Simulation summary

hafnium dioxide (space group Pca21), Si_{Hf}-O_{i} pair, charge +2, at a 3-fold site of O, C1 symmetry, local vibrational mode: the 4th highest of 4, mainly a stretch of O-O / r2SCAN (remark: its lab check passed, but had no case like this) / change in harmonic vibrational wavenumber when oxygen-18 replaces both oxygen-16 atoms of the defect -19.7 1/cm / ν_harm(¹⁸O) − ν_harm(¹⁶O) for substitution of one oxygen atom 1.49 Å from the O of the defect -22.3 1/cm
gallium(III) nitride, S_{N}-V_{Ga} pair, charge -2, Cs symmetry, local vibrational mode: the highest of 4, mainly a stretch of Ga-S, in a phonon gap / r2SCAN (remark: its lab check passed, but had no case like this) / Δω_harm (³²S → ³⁴S, defect S atom) -3.7 1/cm